1. monoclinic hafnium(IV) oxide in No. 14, sulfur substituting for oxygen complexed with carbon substituting for oxygen, O site (3 × Hf, 2.04–2.14 Å), q = +2: DFT (r2SCAN) net Bader charge of one oxygen atom located 2.0 Å from the centre of the defect -1.19 e, net Bader charge of one hafnium atom located 2.1 Å from the centre of the defect 2.39 e, net Bader charge of one hafnium atom located 2.5 Å from the centre of the defect 2.60 e, net Bader charge of one oxygen atom located 2.7 Å from the centre of the defect -1.33 e, net Bader charge of one oxygen atom located 3.0 Å from the centre of the defect -1.35 e, avg. Bader charge (2 Hf sites, 3.1 Å from defect center) 2.59 e
2. hydroxylated α-Al2O3 (0001) facet with bridge-bonded OH at a surface concentration of 15.3/nm², O atom (bonded to C and Ti; accepting an H bond from O; one of 4 alike) of intact adsorbed Ti(OEt)4, coverage = 0.73/nm2: r2SCAN on r2SCAN+rVV10 geometries Bader charge on O in the ground state -1.17 e, final-state Bader charge of O, including the core-hole charge -0.71 e, screening electrons gained by the adsorbate with the core hole (Bader count, which overstates charge transfer) 0.11, CLS_max − CLS_min for O 1s over like atoms (initial state) 0.35 eV
3. a-SiO2 functionalized with OH at 4.1 groups/nm², surface O atom (bonded to Si, and to Si of the adsorbate; 0.4 Å below the adsorbate-free surface's top heavy atom) beside the adsorbed product of the step O-SiH2(NEt2)* → O-SiH2(NHEt)* + CH2=CH2 (earlier: SiH2(NEt2)2 binds at O-H and loses NEt2 as HNEt2), coverage = 0.69/nm2: r2SCAN on r2SCAN+rVV10 geometries (remark: one small patch, and a learned potential made the glass; the surface is metastable, as it has a lower form; the product may have lower forms) Bader charge on O in the ground state -1.63 e, final-state Bader charge of O, including the core-hole charge -0.90 e
4. hexagonal La2O3(0001) hydroxylated to 10.0 OH groups/nm², O atom (bonded to H and C, and to La of the surface; donating an H bond to O) of intact adsorbed hexafluoroacetylacetone (enol), coverage = 0.83/nm2: r2SCAN on r2SCAN+rVV10 geometries (remark: one of several forms of this termination; the surface is metastable, as it has a lower form; a bond of the surface opens) Bader charge on O in the ground state -1.25 e